## tetragonal InGa2AlAs4 (space group I-42m, no. 121), sulfur at the arsenic position (S_As), 1 in 16
PBEsol results
calculated widest band gap in the vicinity of the Fermi level: 0.377 eV
calculated E_gap (HOMO-LUMO): 0.000 eV